DFT results

| Compound | Space group | Functional | Shortest Ni–Zn distance [Å] | Zn–Zn nearest-neighbor distance [Å] | Shortest Sr–Ni distance [Å] |
|---|---|---|---|---|---|
| Zn2NiSr | R3m, No. 160 | r2SCAN | 2.45 | 2.51 | 2.98 |